Calculations on the (010) facet of LaNi$_{2}$Al$_{5}$ (Immm, No. 71) (thickness t = 17.5 Å) with HSE12s+SOC (remark: doubtful: it includes the strain energy of another functional's geometry) yield a surface energy of 1.71 J/m².
With r²SCAN, we obtain for Cu$_{2}$HgGeS$_{3}$Te (Cm, No. 8) (remark: doubtful: the gap is so narrow that the bands may be inverted) a mean electron mass of 0.07 electron masses.
Calculations on K$_{2}$MnGeF$_{6}$ (R-3, No. 148) with PBEsol+DMFT yield a largest lasting moment of a d shell in the paramagnet of 4.900 μB and a largest instantaneous moment of a d shell of 4.910 μB.
Calculations on the (11-20) surface of Cd5S2Se3 (R3m) (8.5 Å film) with HSE06 yield an electron affinity of 4.02 eV.